DFT results

Zr6P2O (#12) / r²SCAN / ε″ (interband, 3 eV): 13 / ε″ (interband, 5 eV): 9.8
InTm3N (#221) / r²SCAN / unscreened Drude plasma energy: 3.35 eV / energy of the lowest-lying plasmon: 0.77 eV / interband absorption onset energy: 1.17 eV / transparency window width above the plasmon energy: 0.40 eV / opaque-surface solar absorptance α_sol: 52 % / luminous transmittance T_lum for a 10 nm thin film: 20 %